First-principles data

[rev-vdW-DF2] transfer of the cyclo-CH₂CH₂CHCHCH₂CHCHCH ligand from the Rh adatom of Rh(cyclo-CH₂CH₂CHCHCH₂CHCHCH)* to the Rh(111) surface (remark: this method puts whole depositions too far uphill): reaction energy E_rxn, non-interacting separate adsorbates = 0.19 eV
[r²SCAN+rVV10//rev-vdW-DF2] the reaction 6 Al(CH3CH(CH2)CH3)3(g) + Ti(N(CH3)2)2Cl2(g) → TiAl2(s) + 2 Al(CH3CH(CH2)CH3)2(N(CH3)2)(g) + 2 Al(CH3CH(CH2)CH3)2Cl(g) + 5 CH3CH(CH3)CH3(g) + 5 CH3C(CH2)CH3(g) (remark: this method missed its lab check, putting depositions too far uphill): electronic contribution to the reaction energy = -0.61 eV, reaction free energy at 200 °C with each gas at 1 bar = -5.80 eV, reaction free energy at 300 °C with each gas at 1 bar = -6.83 eV, reaction free energy at 400 °C with each gas at 1 bar = -7.84 eV
[r2SCAN] H at an interstitial site in amorphous In-Ga-Zn oxide (In:Ga:Zn = 10:1:1 at. ratio), 177-atom sample no. 3, Fermi level at the conduction band minimum, against ½H2 (remark: a learned potential made the glass; not checked against measurements; the trap may ionise in a larger cell): energy of formation at the most favourable site as a hydroxyl group with two neighbouring trapped electrons (charge -1) = 0.81 eV
[PBE0-D3(BJ) on r²SCAN+rVV10 geometries] glassy SiO_x at x = 1.75 (Si₄₀O₇₀ structural model), one H2 molecule, at one cell's bottleneck, in a ring of 8 Si and 7 O atoms, centred 2.58 Å from the nearest atom of the undisturbed glass, closest contact H to O 2.63 Å (remark: not checked against measurements; the glass is a bond-switching model): percolation barrier for permeation through the glass, measured from the free gas = 0.07 eV, diffusion activation energy E_D (maximum along the most favourable pathway through the glass, measured from the most stable site) = 0.23 eV
[transition-state theory with Eckart tunneling on r²SCAN-D4//ωB97X-D3(BJ)] the gas-phase abstraction Ta((CH3)3CN)(N(CH3)2)3 + H → Ta(CH3C(CH2)(CH3)N)(N(CH3)2)3 + H2 (remark: not checked against measurements): base-10 logarithm of the limiting high-pressure rate constant k_∞ in cm³ molecule⁻¹ s⁻¹ at 100 °C = -11.3, base-10 logarithm of the limiting high-pressure rate constant k_∞ in cm³ molecule⁻¹ s⁻¹ at 200 °C = -11.1, base-10 logarithm of the limiting high-pressure rate constant k_∞ in cm³ molecule⁻¹ s⁻¹ at 300 °C = -10.9, base-10 logarithm of the limiting high-pressure rate constant k_∞ in cm³ molecule⁻¹ s⁻¹ at 400 °C = -10.7
[RPBE] rock salt titanium nitride, Ti-site Sb (Sb_Ti) (remark: not checked against measurements): principal value of the isotropic elastic dipole tensor, P (positive = expansive) = 15.7 eV
[PBE0-D3(BJ)//ωB97X-D3(BJ)] gas-phase dissociation MoO2Cl2(NMe3) → MoO2Cl(NMe3) + Cl (remark: not checked against measurements): energy required to break the bond at T = 0 K = 3.28 eV
[HSE06 on r²SCAN geometries] amorphous Ga-Zn oxide (Ga:Zn = 2:1), O vacancy (charge +1; the missing O was bonded to 3 Ga; nearest metals Ga at 1.5 Å, Ga at 2.2 Å, Ga at 2.6 Å, Zn at 3.3 Å and Ga at 3.3 Å) (remark: not checked against measurements; a learned potential made the glass; this form is never the stable one in HSE06): RMS field spread σ_B of the whole In, Ga and H EPR hyperfine pattern about its center of gravity = 71.9 mT, standard deviation of the full EPR spectrum due to In, Ga and H hyperfine splittings excluding the largest-contributing nucleus = 35.0 mT, spin-density participation ratio normalised to a cell of about 170 atoms = 0.043
[optB86b-vdW on r²SCAN geometries] hexagonal tantalum nitride (P6̄m2), Mo solute, rich limits set by the pure elements or spontaneous vacancies, ignoring other compounds (remark: not checked against measurements; a lower, disordered structure isn't counted; this route is in doubt): Q_int (equilibrium, Ta-rich, from the most stable site) = 13.88 eV, Q_int (equilibrium, N-rich, from the most stable site) = 16.55 eV
[ωB97M-V//r²SCAN+rVV10] CoCl₂(101̄4) facet, reaction Co* + 2 Cl* + 2 C2H6(g) → Co vacancy + Co(C2H5)2(g) + 2 HCl(g) at a top Co atom (originally bonded to 5 Cl), 1.49 nm² cell (remark: r2SCAN+rVV10 missed its lab check on which materials etch; another spin state is close in energy): overall reaction energy per removed atom = 7.41 eV
[ωB97M-V/SMD//B3LYP-D4 with 12 explicit outer waters] the aqueous half-reaction [SnF2(H2O)4]²⁺ + 2 e⁻ ⇌ [SnF2(H2O)] + 3 H2O (remark: the method's mean absolute error on like measurements is 0.19 V): E⁰ vs. standard hydrogen electrode = 0.12 V
[r²SCAN + harmonic transition-state theory] threefold-coordinated Si atom with one dangling bond and three Si neighbours, near the interface between SiO₂ and Si(001) (model no. 3), 0.8 Å into the Si from interface 2, total charge -1, reaction: Si-H + H in a bond of the channel → bare Si + H2 (remark: one path at one site in one model; the bonds that change differ from those named; the reactants have a lower arrangement; only H's modes are counted; no tunnelling; the same calculation in HSE06 missed its lab check): forward H/D kinetic isotope effect at 125 °C = 3.4, forward H/D kinetic isotope effect at 400 °C = 2.1